Simulation summary

- non-crystalline HfO₂ carrying 6.7 OH per nm² of surface, surface Hf atom (bonded to 6 O, and to Cl of the adsorbate; 3.3 Å below the adsorbate-free surface's top heavy atom) beside intact adsorbed SiMe3Cl, adsorbed at a surface density of 0.84 × 10¹⁴ per cm²: PBEsol ΔSCF on r2SCAN+rVV10 geometries (remark: its lab check passed, but had no case like this; one small patch, and a learned potential made the glass; its calibration, in a metal, may not carry over; less sure for a transition metal in a compound) core-level Hf 4f7/2 binding energy (from the vacuum level of the adsorbate-free surface, calibrated to one measured line) 20.43 eV
- gas-phase reaction AlHMe2 → AlMe2 + H: ωB97M-V//PBE0-D3(BJ) (remark: not checked against measurements) bond dissociation enthalpy at 298 K 362.8 kJ/mol, Gibbs energy of reaction at 298 K and 1 bar 330 kJ/mol, Gibbs energy of reaction at 500 K and 1 bar 307 kJ/mol, Gibbs energy of reaction at 700 K and 1 bar 283 kJ/mol
- amorphous SiO₂ with one OH group per six Si atoms (Si₃₆O₇₅H₆ model), reaction Si-OH + H2O → Si-OH + H2O of one molecule with one Si-OH bond, single typical site, bond length 1.61 Å, target Si coordination: 4 O, leaving O coordination: 1 H and 1 Si, angle to the bond at O: 127°: rev-vdW-DF2 on r2SCAN+rVV10 geometries (remark: barely checked against measurements; the glass is a bond-switching model; probably about 0.2 eV too low, to judge by coupled cluster on molecules) transition-state energy (relative to the free gas and the empty glass) 0.94 eV, activation barrier (from the molecule's lowest state beside the bond) 1.42 eV
- borophosphosilicate glass with three B and two P to 14 Si (modelled as Si28B6P4O75), reaction B-O + HCl → B-Cl + H-O of one molecule with one B-O bond, at one 1.36 Å bond picked as typical, with the attacked B bonded to 3 O, and the leaving O to 1 B and 1 Si at an angle of 137° to the bond, with the molecule beside it, before it reacts: r2SCAN+rVV10 (remark: the glass is a bond-switching model) distance from the attacked B to the leaving O 1.35 Å, distance from the attacked B to the molecule's Cl 3.60 Å, distance from the molecule's Cl to the transferred H 1.30 Å, distance from the leaving O to the transferred H 3.56 Å
- gaseous SiH2Ph, name: dihydrido(phenyl)silicon: binary-encounter-Bethe (BEB) theory on Hartree-Fock orbitals with an ωB97M-V threshold (remark: not checked against measurements) electron-impact ionization rate coefficient (Maxwellian electrons, kT = 2 eV) 7.9e-16 m³/s, electron-impact ionization rate coefficient (Maxwellian electrons, kT = 3 eV) 4.8e-15 m³/s, electron-impact ionization rate coefficient (Maxwellian electrons, kT = 5 eV) 2.6e-14 m³/s, electron-impact ionization rate coefficient (Maxwellian electrons, kT = 10 eV) 1.2e-13 m³/s
- a-SiO₂, surface OH number density = 4.1 per nm², etch step (*O)3Si(OH) + HF(g) + NH3(g) → (*O)3SiF + H2O(g) + NH3(g) (HF replacing OH, with NH3 as the proton's relay), Si site with initial Si–O bond lengths of 1.59, 1.61, 1.64 and 1.65 Å, cell area 1.45 nm²: ωB97M-V//r2SCAN+rVV10 with a CCSD(T) cluster correction (remark: r2SCAN+rVV10 missed its lab check on barriers; one patch of a glass that a learned potential made; one site of one small amorphous model; the saddle covers only part of the step; the surface is metastable, as it has a lower form) activation barrier (from the adsorbed state) 1.05 eV, transition-state energy (relative to the separated reactants) -0.48 eV, reverse barrier (from the adsorbed products) 0.99 eV, overall barrier (largest rise from any state to a later one, desorption included) 1.18 eV
- two-atom system of uncharged Cs and Hg in free space, lowest-energy state found, classical scattering from the repulsive branch, as a function of c.m. collision energy: scalar-relativistic Hartree-Fock (remark: not checked against measurements) momentum-transfer cross section (at 100 eV) 6.23 Å², momentum-transfer cross section (at 300 eV) 4.03 Å², momentum-transfer cross section (at 1000 eV) 2.36 Å², momentum-transfer cross section (at 3000 eV) 1.31 Å²
- a-InGaZnO (In:Ga:Zn = 2:3:1), Ga atom (bonded to 4 O at 1.83 to 1.87 Å), no defects, quench #2: LAK on r2SCAN geometries (remark: such values missed their lab check; a learned potential made the glass) quadrupole coupling C_Q of ⁷¹Ga 8.1 MHz
- the reaction BH2OC(CH3)(CHC(CH3)(O))* → acac* + BH2* on Ru(10-11), acac: acetylacetonate: harmonic transition-state theory on RPBE//rev-vdW-DF2 log10 of the forward rate constant in s⁻¹ (200 °C) 3.1, log10 of the forward rate constant in s⁻¹ (300 °C) 4.8, log10 of the forward rate constant in s⁻¹ (400 °C) 6.0, log10 of the backward rate constant in s⁻¹ (300 °C, per site at unit coverages) 2.5, log10 of the reaction probability per collision from the gas (300 °C) -5.9
- orthorhombic ZrO₂ (Pca2₁, no. 29), N at the O position (N_O), substitutional site 4a, first coordination shell 3 × Zr and 1 × O, average site-to-neighbour distance 2.23 Å: r2SCAN unpaired electrons (charge +5) 0.0, unpaired electrons (charge +4) 1, unpaired electrons (charge +3) 0.0, unpaired electrons (charge +2) 1, unpaired electrons (charge 0) 1, unpaired electrons (charge -1) 0.0
- gas-phase reaction [InH2Br]2 → 2 InH2Br: a collision-limit estimate on ωB97M(2)//PBE0-D3(BJ) (remark: not checked against measurements) log10 of an upper bound on the high-pressure rate constant in s⁻¹ (200 °C) 4.1, log10 of an upper bound on the high-pressure rate constant in s⁻¹ (300 °C) 6.4, log10 of an upper bound on the high-pressure rate constant in s⁻¹ (400 °C) 8.1
- amorphous In-Ga-Zn oxide (In:Ga:Zn = 1:4:1), In atom (neighbours O at 2.11, 2.12 and 2.16 Å; nearest metal Ga at 3.35 Å; 1.6 Å from the defect) with the most spin in its sphere at an O vacancy (charge +1; the missing O was bonded to 1 In and 2 Ga; nearest metals In at 1.6 Å, Ga at 2.6 Å, Ga at 3.1 Å, Zn at 3.3 Å and Ga at 3.4 Å): r2SCAN (remark: not checked against measurements; a learned potential made the glass; this method's Ga and In couplings were 30 to 70% too small in two measured radicals; the isotropic part lacks core polarization; this form is never the stable one in HSE06) isotropic ¹¹⁵In hyperfine coupling 6768 MHz, principal ¹¹⁵In hyperfine value (smallest in size) 6678 MHz, principal ¹¹⁵In hyperfine value (middle in size) 6680 MHz, principal ¹¹⁵In hyperfine value (largest in size) 6947 MHz
- gas-phase ion-pair formation e⁻ + Hthd → (CH3)2CC(OH)CHC(O)C(CH3)3⁺ (rearranged) + CH3⁻ + e⁻, parent molecule: 2,2,6,6-tetramethyl-3,5-heptanedione (enol): ωB97M-V//ωB97X-D3(BJ) (remark: not checked against measurements) thermochemical threshold energy at 0 K 8.75 eV
- SiH2OC(CH3)(CHC(CH3)(O)) adsorbed on Sc/Si-terminated ScSi(010) (axes c < a < b): r2SCAN+rVV10//rev-vdW-DF2 (remark: the same calculation in rev-vdW-DF2 missed its lab check; the program warned about an electronic state) formation energy (against CH4(g), H2O(g), SiH4(g) and H2(g)) 2.51 eV
- Mo adlayer on the Si-terminated Mo₅Si₃(110) surface, supercell area of 1.01 nm²: rev-vdW-DF2 work function (1.0 per nm²) 4.53 eV, mean Bader charge per adsorbate (1.0 per nm²) 0.02 e, work function (14.9 per nm²) 4.64 eV, mean Bader charge per adsorbate (14.9 per nm²) 0.05 e, work function (17.9 per nm²) 4.33 eV, mean Bader charge per adsorbate (17.9 per nm²) 0.03 e
- N DB with two Si back bonds near the Si₃N₄/(111) Si interface, 0.8 Å deep in a-Si₃N₄, measured from interface 1: HSE06 (remark: one site in one model; shallow levels aren't counted) stable charge with the Fermi level at the VBM of Si 0.00 e, stable charge with the Fermi level at the CBM of Si -1 e